Calculated properties

Formula  Theory  Result
cubic scandium trialuminide (100) grown on orthorhombic magnesium orthosilicate (101)  r2SCAN+rVV10  shortest distance across 2.13 Å; interface dipole 2.04 eV
cubic hafnium nitride (100) grown on cubic barium sulfide (100)  r2SCAN+rVV10  shortest distance across 2.76 Å; interface dipole 0.276 eV
hexagonal Ru<sub>7</sub>B<sub>3</sub>(0001) grown on orthorhombic thorium diselenide (001)  r2SCAN+rVV10  shortest distance across 2.44 Å; interface dipole 0.613 eV
Pm-3m CuAu3(111) on P-3m1 HfS2(0001)  r2SCAN+rVV10  shortest distance across 2.54 Å; interface dipole 0.0387 eV
cubic ruthenium aluminide (100) grown on tetragonal calcium peroxide (001)  r2SCAN+rVV10  shortest distance across 1.72 Å; interface dipole -1.97 eV
cubic aluminum antimonide (110) grown on cubic cobalt triantimonide (110)  r2SCAN+rVV10  shortest distance across 2.39 Å
tetragonal TaNi<sub>2</sub>(110) grown on hexagonal tungsten diselenide (0001)  r2SCAN+rVV10  shortest distance across 2.37 Å; interface dipole 0.603 eV
hexagonal magnesium(0001) grown on tetragonal zinc diphosphide (001)  r2SCAN+rVV10  shortest distance across 2.56 Å; interface dipole -0.159 eV
cubic niobium carbide (100) grown on cubic potassium tantalate (110)  r2SCAN+rVV10  shortest distance across 2.10 Å; interface dipole -0.173 eV
tetragonal Ba<sub>4</sub>As<sub>2</sub>O(001) grown on silica(001) (P4<sub>1</sub>2<sub>1</sub>2)  r2SCAN+rVV10  shortest distance across 2.29 Å
cubic palladium diantimonide (100) grown on tetragonal lanthanum oxyfluoride (001)  r2SCAN+rVV10  shortest distance across 2.46 Å; interface dipole -0.199 eV
tetragonal Ta<sub>3</sub>B<sub>2</sub>(100) grown on silica(001) (P4<sub>1</sub>2<sub>1</sub>2), lattice match 2  r2SCAN+rVV10  shortest distance across 1.93 Å
Pmmn Ag3Sn(100) on P3121 BaZnO2(0001)  r2SCAN+rVV10  shortest distance across 2.07 Å; interface dipole 0.996 eV
cubic lanthanum(100) grown on tetragonal copper gallium diselenide (101)  r2SCAN+rVV10  shortest distance across 2.62 Å; interface dipole -1.36 eV
tetragonal molybdenum dioxide (001) grown on monoclinic lanthanum oxyorthosilicate (10-1)  r2SCAN+rVV10  shortest distance across 2.10 Å; interface dipole 0.537 eV
P-31c Ti6O(0001) on Pnma BaSi2O5(100)  r2SCAN+rVV10  shortest distance across 2.08 Å; interface dipole 4.50 eV
cubic chromium(110) grown on hexagonal cadmium sulfide (10-10), lattice match 3  r2SCAN+rVV10  shortest distance across 2.32 Å; interface dipole 0.183 eV
cubic SrHg(100) grown on cubic lanthanum aluminate (100), lattice match 3  r2SCAN+rVV10  shortest distance across 2.63 Å; interface dipole 0.251 eV
cubic tantalum(110) grown on orthorhombic Bi<sub>2</sub>Al<sub>4</sub>O<sub>9</sub>(100)  r2SCAN+rVV10  shortest distance across 1.99 Å; interface dipole 2.39 eV
R32 Ni3S2(10-11) on P4/nmm AgLaOS(102)  r2SCAN+rVV10  shortest distance across 1.95 Å; interface dipole 0.649 eV
orthorhombic titanium monosilicide (001) grown on monoclinic LSO(20-1)  r2SCAN+rVV10  shortest distance across 1.85 Å; interface dipole 0.889 eV
cubic aluminum(100) grown on tetragonal MgAs<sub>4</sub>(101)  r2SCAN+rVV10  shortest distance across 2.49 Å; interface dipole 0.0552 eV
orthorhombic V<sub>3</sub>B<sub>4</sub>(001) grown on orthorhombic YCuS<sub>2</sub>(100)  r2SCAN+rVV10  shortest distance across 2.22 Å; interface dipole -0.485 eV
tetragonal Mo<sub>3</sub>B<sub>2</sub>(110) grown on tetragonal hafnium oxide (100), lattice match 2  r2SCAN+rVV10  shortest distance across 2.13 Å; interface dipole 1.78 eV
tetragonal zirconia(001) grown on cubic indium phosphide (100), lattice match 2  r2SCAN+rVV10  shortest distance across 1.65 Å
cubic silver(100) grown on tetragonal calcium hydride chloride (001)  r2SCAN+rVV10  shortest distance across 2.91 Å; interface dipole 0.579 eV
cubic chromium(100) grown on hexagonal beryllium oxide (10-10)  r2SCAN+rVV10  shortest distance across 2.13 Å; interface dipole 0.452 eV
tetragonal platinum manganese (001) grown on orthorhombic lead zirconate (001)  r2SCAN+rVV10  shortest distance across 2.05 Å; interface dipole 2.09 eV
cubic LaCd(110) grown on orthorhombic LaAsTe(001)  r2SCAN+rVV10  shortest distance across 2.92 Å; interface dipole -0.307 eV
cubic LuMg(100) grown on tetragonal zinc germanium arsenide (100)  r2SCAN+rVV10  shortest distance across 2.62 Å; interface dipole -1.27 eV
I4/m Hf5Te4(110) on C2/c CaGa4O7(110)  r2SCAN+rVV10  shortest distance across 1.97 Å; interface dipole -0.179 eV
orthorhombic nickel germanide (011) grown on hexagonal beryllium oxide (10-10)  r2SCAN+rVV10  shortest distance across 2.12 Å; interface dipole 0.726 eV